## (010)-oriented BiHgO2Cl surface (C2/c, No. 15)
r2SCAN+D4 results
ionization potential (IP): 6.8 eV

## MoBO3 (R-3c)
DFT (r2SCAN) results
ρ: 5.13 g cm⁻³
energy above the convex hull of competing phases: 56 meV/atom
cohesive energy: 6.23 eV atom⁻¹

## intermetallic RuIrZn6 (Fm-3m, No. 225)
DFT (r2SCAN) results
bulk modulus B0: 163 GPa

## Ho3Ni6Ge2 (holmium nickel germanide) (Im-3m, No. 229)
DFT (r2SCAN) results
average volume per atom: 15 Å³ per atom

## VAsO3 (Pnma)
r2SCAN+U results
site magnetic moment (max.): 1.60 Bohr magnetons
spontaneous magnetization: 0.43 T
magnetic energy difference ΔE = E_other − EFM (lowest-energy other order): 1 meV per magnetic atom

## CsKSi2 (cesium potassium silicide) (C2/c, No. 15)
r2SCAN+rVV10 results
average volume per atom: 35 Å³ per atom

## Ta4HgSe2 (tantalum mercury selenide) (I4/mmm, No. 139)
r2SCAN+rVV10 results
net magnetization: 0.0 μ_B/atom

## RbScZr2O2N2 (R3m, No. 160)
DFT (r2SCAN) results
shear modulus of elasticity: 89 GPa
Young's modulus E: 224 GPa

## Na2Zn2Al7P9 (sodium zinc aluminum phosphide) (P3m1, No. 156)
r2SCAN+rVV10 results
computed energy band gap: 0.8 eV

## intermetallic CsIr4Ga3 (P4/mmm, No. 123)
r2SCAN+rVV10 results
ρ: 10.77 g cm⁻³
energy above the convex hull of competing phases: 419 meV/atom
cohesive energy: 4.94 eV atom⁻¹
total DOS at the Fermi energy: 0.85 per eV per atom

## (11-2)-oriented CaYGaGeO6 surface (Pc, No. 7)
r2SCAN+rVV10 results
E_surf: 1.6 J/m²

## Cd5(SH)2S3Br2 (P21/m, No. 11)
HSE06+D3 results
computed Eg^dir: 2.04 eV
bandgap calculated with spin–orbit coupling (SOC): 2.00 eV
ρ: 4.38 g cm⁻³
energy above the convex hull of competing phases: 27 meV/atom

## Bi16Ti14RuWO56 (C2)
hybrid DFT (HSE06) results
computed energy band gap: 1.2 eV

## PbZnIn4V6O24 (C2/m, No. 12)
r2SCAN+U results
net magnetization: 0.0 μ_B/atom

## CsSi21As3 (P-31m)
DFT (r2SCAN) results
bulk modulus B0: 65 GPa

## (211)-oriented BaLaSbO surface (P4/nmm, No. 129)
r2SCAN+rVV10 results
E_surf: 0.8 J/m²